formula; space group; case; theory; result
Ba₃Pd₃In; Cmcm; (100) face, Ba₃Pd₃In-terminated, with Ba₃Pd₃In beneath; r²SCAN; "displacement of surface indium atoms away from the middle of the slab -0.20 Å; displacement of surface palladium atoms away from the middle of the slab -0.28 Å"
HfSi₂O₆; C2/c; (110) face, O-terminated, with HfO beneath; r²SCAN; displacement of surface oxygen atoms away from the middle of the slab 0.15 Å
fluor-topaz (Al₂SiO₄F₂); -; (100) face, terminated by a half-occupied layer of O₂F₄, with 2 Al beneath; r²SCAN; "displacement of surface oxygen atoms away from the middle of the slab -0.26 Å; displacement of surface fluorine atoms away from the middle of the slab 0.33 Å"
K3AuO; Pm-3m; (210) surface, ending in half a plane of KAu over K2O; r2SCAN+rVV10; "displacement of surface potassium atoms away from the middle of the slab -0.24 Å; displacement of surface gold atoms away from the middle of the slab -0.37 Å"
AgPtF₆; P-1; (01-1) face, F-terminated, with F and 2 F beneath; r²SCAN; displacement of surface fluorine atoms away from the middle of the slab -0.05 Å
C14 MgCo₂; -; (10-10) face, Mg₂Co-terminated, with 2 Co beneath; r²SCAN; "displacement of surface magnesium atoms away from the middle of the slab 0.01 Å; displacement of surface cobalt atoms away from the middle of the slab -0.15 Å"
L12 TaRh₃; Pm-3m; (100) face, terminated by a half-occupied layer of Rh, with TaRh beneath; r²SCAN; displacement of surface rhodium atoms away from the middle of the slab -0.24 Å
Sc₂AsSe; P6₃/mmc; (10-10) face, terminated by Se (out of Sc₂Se), with 2 Sc (out of Sc₂Se) and 2 As beneath; r²SCAN; displacement of surface selenium atoms away from the middle of the slab -0.15 Å
K₄Ru₂OCl₁₀; I4/mmm; (001) face, terminated by a half-occupied layer of K, with Cl beneath; r2SCAN+rVV10; displacement of surface potassium atoms away from the middle of the slab -0.45 Å
Ti₂NiP₅; Pnma; (100) face, P-terminated, with P and TiNi beneath; r²SCAN; displacement of surface phosphorus atoms away from the middle of the slab -0.74 Å
rock salt ScAs; -; (100) face, ScAs-terminated, with ScAs beneath; r²SCAN; "displacement of surface scandium atoms away from the middle of the slab -0.11 Å; displacement of surface arsenic atoms away from the middle of the slab 0.09 Å"
SrCaCuGeSi2; Fmmm; (010) surface, ending in half a plane of SrCa over CuGeSi2; r²SCAN; "displacement of surface strontium atoms away from the middle of the slab -0.19 Å; displacement of surface calcium atoms away from the middle of the slab -0.53 Å"
NiSc₇Cl₁₂; R-3; (11-20) face, Cl-terminated, with Cl and Cl beneath; r²SCAN; displacement of surface chlorine atoms away from the middle of the slab -0.09 Å
BaIrAl₉; P6₃/mmc; (10-10) face, terminated by a half-occupied layer of Ba, with Al beneath; r²SCAN; displacement of surface barium atoms away from the middle of the slab -0.14 Å
BaHgSn; P6₃/mmc; (10-11) face, terminated by a half-occupied layer of Ba, with Hg beneath; r²SCAN; displacement of surface barium atoms away from the middle of the slab -0.39 Å
Ca2SnSe3; P-3m1; (10-11) surface, ending in half a plane of Sn over Se; r2SCAN+rVV10; displacement of surface tin atoms away from the middle of the slab -0.14 Å